short-circuited SrIrO3/KNbO3/SrIrO3 (001) capacitor with a tetragonal P4mm film and IrO2-terminated electrodes, 17 cation planes thick, ending in KO, cubic perovskite SrIrO3 strained to fit the film, abrupt single-domain model; LDA on r2SCAN+rVV10 geometries (remark: the same calculation in r2SCAN+rVV10 missed its lab check; sensitive to spin; a band edge may be pinned at the Fermi level; includes any change in the interface's bonding); change in the electron barrier on polarization switching (pointing away from the electrode minus toward it): 0.83 eV
Li + Cs system (two neutral atoms in free space), lowest electronic state found, relative to the separate atoms; scalar-relativistic CCSD(T) (remark: not checked against measurements); interaction energy (1.4 Å apart): 13.23 eV; interaction energy (1.5 Å apart): 9.565 eV; interaction energy (1.6 Å apart): 6.939 eV; interaction energy (1.8 Å apart): 3.734 eV; interaction energy (2.6 Å apart): 0.107 eV; interaction energy (2.8 Å apart): -0.216 eV
near-interface Ga dangling bond with three N back-bonds at SiO2 on both polar faces of GaN, 0.7 Å into the GaN from interface 1, the Ga face, (0001), of GaN against SiO2, total charge 0, reaction: Ga• + H2O → Ga-OH + H; LC-ωPBE + transition-state theory with a kT/h prefactor (remark: one path at one site in one model; the released atom ends up bonded, not free; an end point may not be fully relaxed; may include a change elsewhere in the stack; not checked against measurements); log10 of the zero-point-corrected forward rate per second (at 125 °C): -7.1; log10 of the zero-point-corrected forward rate per second (at 400 °C): 1.3
gaseous AlH2(OH2), name: aquadihydridoaluminium; binary-encounter-Bethe (BEB) theory on Hartree-Fock orbitals with an ωB97M-V threshold (remark: not checked against measurements); total electron-impact ionization cross section at 8 eV: 0.490 Å²; total electron-impact ionization cross section at 10 eV: 1.10 Å²; total electron-impact ionization cross section at 12 eV: 1.75 Å²; total electron-impact ionization cross section at 15 eV: 2.86 Å²; total electron-impact ionization cross section at 20 eV: 4.34 Å²; total electron-impact ionization cross section at 30 eV: 6.11 Å²
amorphous In-Ga-Zn-O (In:Ga:Zn = 1:1:2), O atom (bonded to 1 In and 2 Zn at 1.88 to 2.06 Å), defect-free, quenched sample 3; HSE06 on r2SCAN geometries (remark: such values missed their lab check; a learned potential made the glass); quadrupole coupling C_Q of ¹⁷O: 4.16 MHz
S + Ti system (two neutral atoms in free space), lowest electronic state found, head-on collision, by centre-of-mass energy; scalar-relativistic LDA (remark: not checked against measurements); distance of closest approach (at 1000 eV): 0.4554 Å; distance of closest approach (at 3000 eV): 0.298 Å
amorphous SiO2 surface bearing 4.1 OH groups per nm², reaction [C5H13O2Si]* + Ru(chd)(CO)3 → [C5H13O2Si]Ru(chd)(CO)2* + CO (Ru(chd)(CO)3 = tricarbonyl(1,3-cyclohexadiene)ruthenium) at a full inhibitor layer of trimethoxy(propyl)silane (bound by Si(nPr)(OMe)3 + H* → SiC5H13O2* + CH4O; 2.8 per nm²), 1.45 nm² cell; ωB97M-V//r2SCAN+rVV10 (remark: not checked against measurements; an unconfirmed saddle; one patch of a glass that a learned potential made; the slab has a lower form); transition-state energy (relative to the separated reactants): 1.14 eV; activation barrier (from the adsorbed state): 1.80 eV
an isolated pair of neutral Cu and Cd atoms, lowest electronic state found, relative to the separate atoms; scalar-relativistic MP2 (remark: not checked against measurements); interaction energy (0.8 Å apart): 386.1 eV; interaction energy (0.9 Å apart): 243.5 eV; interaction energy (1 Å apart): 155.9 eV; interaction energy (1.1 Å apart): 100.2 eV; interaction energy (1.2 Å apart): 63.69 eV; interaction energy (1.3 Å apart): 40.22 eV
solid Mg(C8H21N2Si)2 (C8H21N2Si has SMILES CN(C)CCC[N-][Si](C)(C)C), molecular crystal, space group P-1, 4 formula units per primitive cell; r2SCAN+rVV10//rev-vdW-DF2 (remark: the same calculation in rev-vdW-DF2 missed its lab check on differences between like compounds); static sublimation energy (no vibrations): 127.8 kJ/mol; sublimation enthalpy at 298 K (estimated as the static energy minus 2RT): 122.8 kJ/mol
the reaction BN(C(CH3)(NCH(CH3)2))(CH(CH3)2)* → iPr-amd* + B* on Cu(111), iPr-amd: N,N'-diisopropylacetamidinate; r2SCAN+rVV10//rev-vdW-DF2 (remark: not checked against measurements); reaction energy (each species adsorbed separately): 1.85 eV
wurtzite AlN with Ca on 16.7% of the cation sites and Si on 16.7% of the cation sites, (0001) film at -2% biaxial strain, one quasi-random Al32Ca8Si8N48 cell; r2SCAN+rVV10; mean Born effective charge of Al (perpendicular to c): 2.58 e; mean Born effective charge of Al (along c): 2.70 e; mean Born effective charge of Ca (perpendicular to c): 2.22 e; mean Born effective charge of Ca (along c): 2.21 e; mean Born effective charge of Si (perpendicular to c): 3.09 e; mean Born effective charge of Si (along c): 3.19 e
monoclinic (P21/c) Hf0.5Zr0.5O2 with Al on 12.5% of the cation sites, Ti on 6.25% of the cation sites and compensating vacancies on 3.12% of the O sites, stress-free, one quasi-random Hf13Zr13Al4Ti2O62 cell; r2SCAN+rVV10; effective coordination number of Ti: 5.5; mean bond length of Ti: 1.964 Å; effective coordination number of O: 3.2; mean bond length of O: 2.075 Å
gas-phase reaction La(iPrCp)3 + HF → La(iPrCp)2F + iPrCpH; r2SCAN-D4//PBE0-D3(BJ) (remark: not checked against measurements; the saddle lies below the separated products; the reactants first form a complex; the barrier from the reactants' complex may be much higher); activation enthalpy at 298 K (one step, from separated reactants): -40.1 kJ/mol
Nb_2 on monolayer h-BN, lowest form found, unreacted with the surface; HSE06+D3(BJ)//r2SCAN+rVV10 (remark: the same calculation in r2SCAN+rVV10 missed its lab check); binding energy per atom against isolated adatoms (positive if bound): 1.53 eV; energy to detach one atom as an isolated adatom: 3.05 eV; binding energy per atom against free atoms (positive if bound): 2.44 eV
pristine α-Al2O3(0001), etch step *AlF2 + HF(g) → *AlF2-F + H (on 1 O) (HF splitting its H-F bond; once the site has reacted with 2 HF), 1.37 nm² cell; r2SCAN+rVV10; length of the new Al-F bond in the product: 1.99 Å
I-loss channel forming InH2⁻ in DEA to gaseous InH2I; PBE0-D3(BJ)//ωB97X-D3(BJ) (remark: not checked against measurements); thermochemical threshold energy at 0 K: 1.75 eV
AlN(10-10) surface with every topmost Al capped by one NH2 and every topmost N by one H, Cl atom (in CH3AlCl; bonded to Al; accepting 3 H bonds from N) of the adsorbed product of the step N-H* + AlMe2Cl → N-AlMeCl* + CH4, coverage 1.08 per nm²; r2SCAN on r2SCAN+rVV10 geometries (remark: the product may have lower forms); Bader charge of Cl (ground state): -0.82 e; Bader charge of Cl (with the core hole, counting its charge): -0.01 e; adsorbate's gain of Bader electrons with the core hole (which overstates the charge transfer): 0.17
an isolated pair of neutral S and Cs atoms, lowest electronic state found, classical scattering by the repulsive part of the potential, by centre-of-mass energy; scalar-relativistic LDA (remark: not checked against measurements); momentum-transfer cross section (at 100 eV): 4.73 Å²; momentum-transfer cross section (at 300 eV): 2.80 Å²; momentum-transfer cross section (at 1000 eV): 1.37 Å²; momentum-transfer cross section (at 3000 eV): 0.654 Å²
wurtzite AlN with Nd on 16.7% of the cation sites, stress-free, one quasi-random Al40Nd8N48 cell, single domain; DFT (LDA) (remark: not checked against measurements); piezoelectric constant e33: 1.52 C/m²; piezoelectric constant e31: -0.70 C/m²; piezoelectric constant e15: -0.52 C/m²; piezoelectric constant e31,f of a clamped film: -1.28 C/m²
gaseous CH3C≡CH, name: propyne; ωB97X-D3(BJ); zero-point energy: 1.532 eV; lowest harmonic wavenumber: 356 cm-1; highest harmonic wavenumber: 3482 cm-1
amorphous In-Ga-Zn oxide (In:Ga:Zn = 2:1:1), defect-free; r2SCAN ΔSCF (remark: such values missed their lab check; a learned potential made the glass); change in the mean binding-energy difference O 1s less Ga 2p (relative to crystalline β-Ga2O3, mean over 7 quenched samples): -0.36 eV; change in the mean binding-energy difference O 1s less Ga 2p (relative to crystalline β-Ga2O3, lowest of 7 quenched samples): -0.44 eV; change in the mean binding-energy difference O 1s less Ga 2p (relative to crystalline β-Ga2O3, highest of 7 quenched samples): -0.28 eV; scatter (1σ) of the change in the mean binding-energy difference O 1s less Ga 2p (over 7 quenched samples): 0.07 eV; change in the mean binding-energy difference O 1s less In 3d (relative to crystalline In2O3, mean over 7 quenched samples): 0.02 eV; change in the mean binding-energy difference O 1s less In 3d (relative to crystalline In2O3, lowest of 7 quenched samples): -0.01 eV
surface-bound Ti(CH3C(CH3)O) on the nitrogen/titanium-terminated (100) facet of TiN; rev-vdW-DF2; shortest bond from adsorbate Ti to surface N: 1.93 Å; shortest bond from adsorbate Ti to surface Ti: 2.83 Å; shortest bond from adsorbate O to surface Ti: 2.06 Å; Ti-C bond length within the adsorbate: 2.12 Å; longest C-C bond length within the adsorbate: 1.52 Å; Ti-O bond length within the adsorbate: 1.90 Å
monoclinic HfO2 of space group P21/c doped with Y at a 6.25% cation-site fraction and F at a 3.12% anion-site fraction, stress-free, one quasi-random Hf30Y2O62F2 cell; hybrid DFT (HSE06) (remark: not checked against measurements); shortest edge of the pseudocubic cell: 5.153 Å; middle edge of the pseudocubic cell: 5.184 Å; longest edge of the pseudocubic cell: 5.326 Å
isolated slab with 4 metal-atom layers built from bulk non-polar Pbcn HfO2 in the (001) orientation, indexed on a 4.9 × 5.7 × 5.2 Å cell, bare; r2SCAN+rVV10 (remark: not checked against measurements); spacing between cation layers 1 and 2 (counted from the surface, mean of both faces): 2.550 Å; spacing between cation layers 2 and 3 (counted from the surface, mean of both faces): 2.650 Å
the reaction CCHCHC(O)CHC* + O* → CCHC(O)CHCC* + OH* on Mo(110); rev-vdW-DF2 (remark: not checked against measurements); reaction energy (each species adsorbed separately): 1.04 eV
SrO-terminated tetragonal SrTiO3(001), hydroxylated with 3.3 two-Sr-bridging OH and 3.3 lattice OH per nm², with H2S adsorbed, coverage 0.83 per nm², reacted: split into SH (on Sr) and H (on O), 1 S-H bond opened; rev-vdW-DF2//r2SCAN+rVV10 (remark: not checked against measurements; the real surface's reconstruction is left out; the surface is metastable, as it has a lower form; other products may be lower); reactive adsorption energy from the gas (negative if exothermic): -1.15 eV
rutile tin dioxide, In_Sn, charge -1, no free-carrier scattering, 1e20 defects/cm³; PBEsol (partly with r2SCAN force constants) + T-matrix and Boltzmann transport (remark: the same calculation in r2SCAN missed its lab check on dopants that give free carriers; the defect's scattering is probably a little low); lattice thermal conductivity at 300 K (perpendicular to c): 31.2 W/(m K); lattice thermal conductivity at 300 K (along c): 45.9 W/(m K)
interstitial H in amorphous In-Ga-Zn oxide (In:Ga:Zn = 2:1:2), 161-atom sample no. 4, Fermi level at the conduction band minimum, against ½H2; HISS (remark: a learned potential made the glass; the activation energy is too high, to judge by measurements; corrected for the glass's own relaxation); lowest formation energy plus long-range migration barrier (charge +1): 0.12 eV
wurtzite AlN with Zn on 8.33% of the cation sites and Si on 8.33% of the cation sites, (0001) film at +3% biaxial strain, one quasi-random Al40Zn4Si4N48 cell; r2SCAN+rVV10; effective coordination number of N: 3.8; mean bond length of N: 1.905 Å
bare Ru(0001) as against amorphous HfO2 with 6.7 × 10¹⁴ OH/cm², initial uptake of (cyclopentadienyl)tris(dimethylamido)hafnium after the inhibitor butanal (100 Pa; a full layer wherever it stays), precursor at 10 Pa; transition-state theory on optB88-vdW//r2SCAN+rVV10 (no better than guessing on published processes) (remark: r2SCAN+rVV10 missed its lab check on sticking probabilities; first steps on ideal surfaces, not a film's selectivity; one patch of a glass that a learned potential made; this approach missed its lab check on selectivity; uptake on HfO2 is rough; uptake on Ru(0001) may be too high); log10 of the uptake rate on Ru(0001) over that on HfO2 (150 °C): -11.8; log10 of the uptake rate on Ru(0001) over that on HfO2 (250 °C): -11.6; log10 of the uptake rate on Ru(0001) over that on HfO2 (350 °C): -11.5
amorphous In2O3, O atom (neighbours In at 2.13 Å (which has 6 O), In at 2.15 Å (5 O), In at 2.18 Å (6 O), In at 2.43 Å (5 O); 3.04 Å from the defect) at an O vacancy (charge +2; the missing O was bonded to 3 In; nearest metals In at 2.1 Å, In at 2.5 Å, In at 3.3 Å, In at 3.4 Å and In at 3.5 Å); r2SCAN ΔSCF (remark: not checked against measurements; a learned potential made the glass; includes a lasting rearrangement of the glass; without the cell's charged background, about 0.2 eV higher per unit of positive charge); core-level O 1s binding-energy shift (relative to its element's mean in the defect-free film): 0.35 eV
gaseous GeFI3, name: fluorotriiodogermane; PBE0-D3(BJ)//ωB97X-D3(BJ); vertical ionization energy: 9.40 eV